{"formula": "C3I2O3Os", "sg": "C2/m, no. 12", "xc": "r²SCAN+rVV10", "mean Bader atomic volume of osmium [Å^3]": 15.9, "mean Bader atomic volume of carbon [Å^3]": 9.5, "mean Bader atomic volume of oxygen [Å^3]": 19.6, "mean Bader atomic volume of iodine [Å^3]": 43.9}
{"formula": "As3Ca3OTa", "sg": "Pnma, no. 62", "xc": "r2SCAN", "mean Bader atomic volume of calcium [Å^3]": 14.3, "mean Bader atomic volume of tantalum [Å^3]": 16.7, "mean Bader atomic volume of arsenic [Å^3]": 39.6, "mean Bader atomic volume of oxygen [Å^3]": 17.1}
{"formula": "Ag5SbY6", "sg": "Immm, no. 71", "xc": "r2SCAN", "mean Bader atomic volume of yttrium [Å^3]": 17.3, "mean Bader atomic volume of silver [Å^3]": 30.4, "mean Bader atomic volume of antimony [Å^3]": 37.2}
{"formula": "C13H13NO2", "sg": "P2_1, no. 4", "xc": "r²SCAN+rVV10", "mean Bader atomic volume of carbon [Å^3]": 10.2, "mean Bader atomic volume of hydrogen [Å^3]": 6.0, "mean Bader atomic volume of oxygen [Å^3]": 14.3, "mean Bader atomic volume of nitrogen [Å^3]": 16.8}